Simulation summary

Q: What does PBEsol+D3 give for LaBiPbSnO6 (space group No. 146) (remark: doubtful: it includes the strain energy of another functional's geometry)?
A: The E_form is -1.91 eV per atom.

Task: estimate the HSE06 result for HgAl2Te2Se2 (space group No. 1).
Answer: E_form -0.66 eV per atom

Q: What does r2SCAN give for Zr4AuIn3 (space group P4/mmm)?
A: The E_form is -0.47 eV per atom.

Task: estimate the PBEsol result for TaW3Si8 (space group C2/m).
Answer: E_form -0.46 eV per atom

Q: What does r²SCAN+SOC give for ScPtGe (space group No. 62) (remark: doubtful: it includes the strain energy of another functional's geometry)?
A: The E_form is -1.15 eV per atom.

Task: estimate the r2SCAN result for TaTiCo5Ru (space group No. 25).
Answer: E_form -0.02 eV per atom

Q: What does r2SCAN give for Cs2CdGeS4 (space group No. 82)?
A: The E_form is -1.02 eV per atom.

Task: estimate the MACE-MPA-0 (machine-learned potential) result for LiCd2GaS4 (space group No. 121).
Answer: E_form -0.84 eV per atom

Q: What does HSE06 give for IrAlF6 (space group No. 148)?
A: The E_form is -2.59 eV per atom.

Q: What does PET-OMAD-S (machine-learned potential) give for RbAgHgTe2 (space group C2/m)?
A: The E_form is -0.41 eV per atom.

Task: estimate the r2SCAN result for Mg4La4N4S3O (space group Cm).
Answer: E_form -1.61 eV per atom

Task: estimate the PBEsol result for HfPtGe (space group P-62m).
Answer: E_form -0.92 eV per atom